a-InGaZnO$_4$, O atom (bonded to 1 In, 1 Ga and 1 Zn; 3.65 Å from the defect) at interstitial H (charge -1; as a hydroxyl; nearest metals Ga at 2.5 Å, Ga at 2.7 Å, In at 2.7 Å, Zn at 2.7 Å and Ga at 2.8 Å) | HSE06 on r2SCAN geometries (remark: such values missed their lab check; a learned potential made the glass; it may ionize in a larger cell; metals trap two of the electrons, and in HSE06 such forms are almost never as stable as charge +1; includes a lasting rearrangement of the glass; the sign means little, as η is near 1) | ¹⁷O QCC (C_Q): 2.04 MHz